First-principles data

We ran rev-vdW-DF2//r2SCAN+rVV10 on the reaction O-[C3H9Si]* + Y(MeCp)3 → O-Y(MeCp)2* + [C3H9Si]MeCp (Y(MeCp)3 = tris(methylcyclopentadienyl)yttrium) at a full inhibitor layer of (dimethylamino)trimethylsilane (bound by SiMe3(NMe2) + H* → SiC3H9* + C2H7N; 2.8 per nm²) on amorphous SiO₂ with 4.1 OH/nm² (1.45 nm² cell) (remark: not checked against measurements; one patch of a glass that a learned potential made; the slab has a lower form) and found that its ΔE, separated reactants → separated products is 0.72 eV.
When the reaction Ru(cymene)(chd) → Ru(cymene)* + chd* (Ru(cymene)(chd) = (1,3-cyclohexadiene)(p-cymene)ruthenium) at a full inhibitor layer of bis(dimethylamino)dimethylsilane (bound by SiMe2(NMe2)2 → SiC4H12N* + C2H6N*; 1.1 per nm²) on bare TiN(100) surface (1.78 nm² cell) is calculated with r2SCAN+rVV10 (remark: not checked against measurements; a spectator ligand has slipped on or left its metal; other bonds change too), the reaction energy before product desorption, relative to the separated reactants is 0.23 eV.